First-principles data

tetragonal zircon BiVO4 (I41/amd) / r2SCAN / static εr: 50.9 [experiment: BiVO4 (C2/c): static permittivity 68 (ceramic, microwave frequency)]
orthorhombic LiTlTe (Pnma) / r2SCAN+rVV10 / static εr: 28.0
rhombohedral La2TeF4 (R-3m) / r2SCAN / static εr: 16.0
NaBiF6 (R-3) / r2SCAN+rVV10 / static εr: 4.4
Li2MgSe2 (P-3m1) / r2SCAN+rVV10 / static εr: 11.4
monoclinic K2I3Br (C2/m) / r2SCAN+rVV10 / static εr: 6.0
NaReO4 (I-42m) / r2SCAN / static εr: 5.4
triclinic Hf3GeO8 (P1) / r2SCAN / static εr: 16.5